DFT results

GGA-PBE gives BaCaO₂ (P6₃/mmc, #194) a ΔEf of -2.66 eV per atom.